crystal  symmetry  theory  DOS near E<sub>F</sub> (about ±0.4 eV) [states/eV per atom]
Ir<sub>6</sub>TaW  P4/mmm  HISS  0.309